Simulation summary

[r2SCAN on HSE06 geometries] α-Al2O3, nearest-neighbor Va_O–Va_O pair, charge +1, spin 1/2, about Ci symmetry, nucleus: Al with 5 O at 1.80 to 1.97 Å, 2.92 Å from the atom with the most spin, mean of 2 alike: ²⁷Al C_Q = 4.75 MHz, spin-up minus spin-down electron count in the atom's Voronoi cell = 0.081 electrons